Calculated properties

In the lab, ZnS (phase not stated) shows an electron affinity of 3.9 eV (300 K). We ran PBE+D3(BJ) on wurtzite ZnS(10-10) (13.1-Å-thick slab) and found that its electron affinity is 3.6 eV. We ran MACE-MPA-0 (machine-learned potential) on monoclinic ordered Sn0.5Ge0.25Si0.25O2 [P2/m] and found that its bulk modulus is 204 GPa. When the neutral N vacancy (site 6 of 6) in trigonal In5GaN6 [P3m1] (36-atom supercell, referenced to the pure elements) is calculated with PBEsol+D3(BJ) (remark: doubtful: it includes the strain energy of another functional's geometry), the defect formation energy is 1.8 eV. As measured, BaSe (cubic, Fm-3m) has an electron affinity of 0.95 eV (298 K). When rock-salt BaSe(001) (13.1-Å-thick slab) is calculated with PBE+rVV10L, the electron affinity is 2.5 eV. As measured, bulk As (grey amorphous) has a band gap of 1.2 eV (300 K). We ran GGA-PBE on α-As(11-20) (17.1-Å-thick slab) and found that its theoretical band gap is 0.0 eV. We ran PBE+D3 on a free-standing 2D crystal of rhombohedral Zn2PI [R3m] (1L nanosheet) (remark: doubtful) and found that its ionization energy is 4.5 eV. Experimentally, AlN (Fm-3m) has a = 4.04 Å (rocksalt). When AlN [Fm-3m] is calculated with GGA-PBEsol, the lattice constant a is 4.049 Å. When tetragonal SnS2(110) [I-42d] (5.7-Å-thick slab) is calculated with LDA, the surface energy is 0.3 J/m2. When the (010) surface of FeSb2 [Pnnm] (16.3 Å film) is calculated with GGA-PBE, the mean distance to the nearest neighbour is 2.568 Å, the distance between the film's outermost nuclei is 15.11 Å and the shortest distance between two atoms is 2.549 Å. We ran WC on orthorhombic Fe2PtNi(110) [Pmmm] (8.6-Å-thick slab) and found that its work function is 4.8 eV. When tetragonal Co2HfSi2(100) [I4/mmm] (3.7-Å-thick slab) is calculated with GGA-PBE, the surface energy is 2.5 J/m2. When monoclinic ordered Al0.625In0.125Ga0.25N [Cm] is calculated with PET-OMAD-S (machine-learned potential), the shear modulus (Hill average) is 98.39 GPa, the Young's modulus (Hill average) is 250.4 GPa, the highest zone-centre vibration of the computed cell is 715.8 cm⁻¹ and the energy of mixing from In3GaN4 and Al3GaN4 in the Pm structure is 23.12 meV/atom. When cubic LuCuAuIn [F-43m] is calculated with r²SCAN, the volume is 19 Å³/atom. When rhombohedral ZrTaCN [R3m] (+4.5% biaxial strain in the (0001) plane) is calculated with GGA-PBE, the lattice constant a is 3.353 Å and the lattice constant c is 15.27 Å. We ran AM05 on cubic Na3SbS4 and found that its mean electronic relative permittivity is 4.717, its long-wavelength refractive index (mean over directions) is 2.172 and its birefringence (extraordinary less ordinary index) is 0.000. When the (11-20) surface of AuAg3 [R-3m] (5.7 Å film) is calculated with BLYP, the work function is 3.9 eV. We ran GGA-PBEsol on bct Sn(100) [I4/mmm] (11.9-Å-thick slab) and found that its density of states within about 0.4 eV of the Fermi level is 0.623 states/eV per atom. When cubic ordered Mg0.75Zn0.25Se [P-43m] is calculated with GGA-PBE, the longitudinal speed of sound in a polycrystal is 4.467 km/s, the transverse speed of sound in a polycrystal is 2.243 km/s and the elastic Debye temperature is 252.6 K. When a film with its surfaces parallel to the (10-10) planes of NaHg2 (approximately 14 Å thick, with In on the outermost Hg sites) is calculated with GGA-PBEsol, the density of states within about 0.2 eV of the Fermi level is 0.471 states/eV per atom. We ran GGA-PBEsol on rhombohedral ordered Mg0.5Zn0.5Se(11-20) [R3m] (6.1-Å-thick slab) and found that its theoretical band gap is 2.3 eV. When L12 PtAu3 is calculated with GGA-PBE, the volume is 17 Å³/atom. When neutral antisite Cl on the Br sublattice in rhombohedral ordered LiCl0.75Br0.25 [R-3m] (32-atom supercell, referenced to the pure elements) is calculated with GGA-PBE, the defect formation energy is -0.5 eV. When the neutral Si vacancy (site 1 of 11) in monoclinic GeSi11 [Cm] (supercell size: 36 atoms, chemical potential limit: Ge-rich) is calculated with LDA (remark: doubtful: it includes the strain energy of another functional's geometry), the defect formation energy is 3.4 eV. When a neutral Ga vacancy in GaAl3O6 [R3] (40-atom cell) is calculated with GGA-PBEsol, the net spin moment of the cell is 3 μB and the largest spin moment on one atom is 0.388 μB.